Calculated properties

* Au4Bi4O4Se3S [Imm2, no. 44]: r2SCAN crystallographic density Dx 10.49 g/cm^3, nearest-neighbor distance averaged over all atoms 2.410 Å, unit cell dimension a 5.663 Å, b 5.699 Å, unit-cell edge length c 19.20 Å, avg. distance from S to its 2 NNs 2.399 Å
* Y8GeP3Se4 [R-3m, no. 166]: HSE06 electronic DOS in a window of about ±0.4 eV centered on the Fermi energy 0.262 states/eV per atom
* BaMgGa4 [P6/mmm]: HSE12s electronic DOS in a window of about ±0.4 eV centered on the Fermi energy 0.401 states/eV per atom
* Mo2O2ICl7 [P1]: vdW-DF-C09 (remark: doubtful) hole effective mass (harmonic mean over directions) 1.682 m0
* MgZnS2 [Pnma], (001) surface, 6.9 Å film: HSE06 nearest-neighbor distance averaged over all atoms 2.308 Å, geometric slab thickness excluding atomic radii 5.343 Å, minimum nearest-neighbour distance 2.241 Å
* (010)-oriented TiCu3O4 surface [Cm, no. 8], 7.3 Å thick film: HSE06 (remark: doubtful: it includes the strain energy of another functional's geometry) γ_surf 0.5 J/m²
* (110)-oriented Nb3Ru4Al surface [P4/mmm, no. 123], 8.7 Å thick film: PBEsol γ_surf 2.4 J/m²
* Co2Ni2InSnSb2 [Pmm2, no. 25]: HSE06 bulk elastic modulus 129 GPa
* CuTiGe [Pnma, no. 62], As_Ge center, with 25% arsenic: HISS electronic DOS in a window of about ±0.4 eV centered on the Fermi energy 0.424 states/eV per atom
* Mg3In2Ge3N8 [P-4, no. 81], Al_Ge center (site 2 of 2), sublattice concentration 1/6: r2SCAN total spin magnetic moment of the cell 1 Bohr magnetons, max. atomic spin moment ms 0.099 Bohr magnetons
* CaY2O2 [I4/mmm], (100) surface, 9.7 Å film: BEEF-vdW (remark: doubtful: it includes the strain energy of another functional's geometry) γ_surf 0.7 J/m²
* TaNiSi [R-3m], (11-20) surface, 7.7 Å film: HSE06 (remark: doubtful: it includes the strain energy of another functional's geometry) γ_surf 2.2 J/m²
* Cd2ZnSeTe2 [Cm]: PBEsol (remark: without LO-TO splitting) highest-frequency Γ mode without LO–TO splitting 208 cm-1
* (110)-oriented Cs2AgGaCl6 surface [Fm-3m, no. 225], 14.3 Å thick film: HSE06 γ_surf 0.2 J/m²
* Sr2Bi2O2Se3 [C2/m, no. 12], S_Se center (10-fold site), sublattice concentration 1/9: AK13 calculated largest energy gap near the Fermi level 1.963 eV, calculated highest occupied to lowest unoccupied eigenvalue gap 1.963 eV
* (001)-oriented bismuth oxyselenide surface [C2/c, no. 15], 11.5 Å thick film: r2SCAN+D4 (remark: doubtful: it includes the strain energy of another functional's geometry) γ_surf 0.6 J/m²
* (110)-oriented magnesium dicarbide surface [P4_2/mnm, no. 136], 13.9 Å thick film: r2SCAN+rVV10 E_vac − E_VBM 6.6 eV
* Hg3Zn5SSe7 [Pm]: rev-vdW-DF2 calculated highest occupied to lowest unoccupied eigenvalue gap 0.127 eV
* (11-20)-oriented Sr2BiI surface [R-3m, no. 166], 9.7 Å thick film: vdW-DF3-opt1 E_vac − E_VBM 3.8 eV
* (100)-oriented Zr2PtGe surface [P2_1/m, no. 11], 10.2 Å thick film: vdW-DF3-opt1 (remark: doubtful: it includes the strain energy of another functional's geometry) γ_surf 1.9 J/m²
* Mn2CoAl [P4mm], (110) surface, 6.0 Å film: r2SCAN γ_surf 1.7 J/m²
* (010)-oriented lutetium sesquitelluride surface [Fddd, no. 70], 11.9 Å thick film: WC calculated E_gap 0.8 eV
* ScZrSi [P-62m, no. 189], Sc_Si× center (next to 6 Sc and 3 Zr), 27-atom supercell, referenced to the pure elements: r2SCAN formation energy 3.7 eV
* (010)-oriented ThZrTiO6 surface [Cm, no. 8], 5.8 Å thick film: r2SCAN electron affinity χ 2.6 eV